DFT results

Crystal  System  Functional  Remark  Apparent activation energy relative to the separated reactants [eV]  Transition-state energy relative to the adsorbed state [eV]  Overall energy change of reaction from isolated reactants to isolated products [eV]
a-SiO2 slab with 4.1 surface OH per nm²  reaction [C2H2N3]* + MoO2Cl2 → Cl* + [C2H2N3]MoO2Cl at a full inhibitor layer of 1,2,4-triazole (bound by triazole + OH* → C2H2N3* + H2O; 3.4 per nm²), less one molecule per cell,, 1.45 nm² cell  HSE06-D3(BJ)//r2SCAN+rVV10  not checked against measurements; one patch of a glass that a learned potential made; the slab has a lower form  -0.12  0.98  0.41